Computed values

DFT-PBEsol gives LuLiSSe [C2/m] a mean bond length between the Li site and its 5 nearest neighbours of 2.675 Å.